DFT results

Within HSE06 ΔSCF on r²SCAN+rVV10 geometries, a C atom (bonded to 3 H and C; one of 8 alike) of intact adsorbed Hf(OiPr)4 on α-cristobalite SiO$_2$(101) with 4.9 Q³ silanols/nm² (adsorbate coverage of 0.61 per nm²) (remark: not checked against measurements; at best metastable, as a reacted form is lower) is found to have a core-level C 1s binding-energy shift (relative to C bonded to 3 H and C in gaseous Hf(OiPr)4) of -0.21 eV.